Calculated properties

Formula  Symmetry  System  Theory  Remark  M_tot per cell [μ_B]  Maximum atom-resolved spin moment [μ_B]
In5Ga3Se8  P3m1, No. 156  Si-on-In substitution (site 5 of 5), 1 in every 15 substituted  DFT (LDA)  doubtful  0.249  0.029
potassium hexafluoropalladate(IV) (K2PdF6)  P-3m1, No. 164  neutral vacant F site, simulation box of 27 atoms  MGGAC  -  0.998  0.723
La2CN3Cl  Cmmm  Te substituting for Cl, 1 in 4  DFT (r2SCAN)  doubtful  0.334  0.139
β-trisilicon tetranitride  P63/m, No. 176  Ir-on-Si substitution, 1 in every 18 substituted  DFT-PBEsol  -  1  0.353